formula  functional  remark  thermochemical threshold at 0 K [eV]
gas-phase dissociative ionization e⁻ + In(allyl)Me2 → InMe2 + allyl⁺ + 2 e⁻  B2GP-PLYP-D3(BJ)//ωB97X-D3(BJ)  not checked against measurements  10.06